Computed values

According to DD-r2SCANH, ordered AlP$_{0.75}$As$_{0.25}$ [#121] (+2.4% axial strain along [001] at fixed cross-section) has a computed E$_g$ (direct) of 2.493 eV.